Calculated properties

When tetragonal TiNi<sub>4</sub>Al<sub>5</sub> in P4/mmm, No. 123 is calculated with mBEEF, the density of states within about 0.2 eV of the Fermi level is 0.464 states/eV per atom.
We ran hybrid DFT (HSE06) on rhombohedral Zr<sub>2</sub>Mo<sub>2</sub>CrC<sub>5</sub> in R3m, No. 160 (uniaxial strain ∥ [0001]: +2%) and found that its density of states within about 0.2 eV of the Fermi level is 0.185 states/eV per atom, its spin polarisation near the Fermi level is 4.84 % and its largest spin moment on one atom is 2.517 μB.
We ran DFT (LDA) on orthorhombic YMnC<sub>2</sub> in Cmcm, No. 63 (↑↓↑↓ spin order) and found that its density of states within about 0.4 eV of the Fermi level is 0.653 states/eV per atom and its largest spin moment on one atom is 0.692 μB.
When hexagonal HfTiAsB in P6<sub>3</sub>mc, No. 186 (cell parameters taken from HfTiAsP) is calculated with LDA+SOC, the calculated band gap is 0.00 eV.
We ran HSE12 on hexagonal Sr<sub>2</sub>In in P-62m, No. 189 and found that its elastic constant C44 is 18.24 GPa, its Poisson's ratio (Hill average) is 0.233, its longitudinal speed of sound in a polycrystal is 3.238 km/s, its transverse speed of sound in a polycrystal is 1.911 km/s and its elastic Debye temperature is 183.1 K.
We ran DFT (r2SCAN) on tetragonal NaTl<sub>2</sub>TaSe<sub>4</sub> in I-42m, No. 121 and found that its electron effective mass is 0.69 electron masses.
When monoclinic Ca<sub>2</sub>RuTaO<sub>6</sub> in C2/m, No. 12 is calculated with DFT (r2SCAN), the density of states within about 0.2 eV of the Fermi level is 0.224 states/eV per atom, the spin polarisation near the Fermi level is -99.55 % and the largest spin moment on one atom is 0.808 μB.
When CFN in Imm2 (at 3 GPa) is calculated with r2SCAN+D3(BJ), the lattice constant c is 5.122 Å, the density is 1.927 g/cm³, the mean distance to the nearest neighbour is 1.184 Å, the shortest distance from N to its first shell of neighbours is 1.154 Å, the longest distance from N to its first shell of neighbours is 1.154 Å and the change in volume is -18.93 %.
When WSbS5 in C2/c is calculated with DFT (PBEsol), the calculated band gap is 0.00 eV.
We ran hybrid DFT (HSE06) on monoclinic Zr<sub>4</sub>Pt<sub>2</sub>NiPd in Pm, No. 6 ((001) in-plane biaxial strain of +0.8%) and found that its volume is 18.4 Å³ per atom.
We ran rVV10 on monoclinic C<sub>8</sub>H<sub>6</sub>N<sub>2</sub>S<sub>6</sub> in P2<sub>1</sub>/c, No. 14 (at 1 GPa) (remark: without LO-TO splitting) and found that its highest zone-center phonon is 3087 cm⁻¹.
We ran vdW-DF2 on rhombohedral Pb<sub>2</sub>SnHg<sub>2</sub>Te<sub>5</sub> in R3m, No. 160 (remark: doubtful: it includes the strain energy of another functional's geometry) and found that its formation energy is -0.03 eV per atom.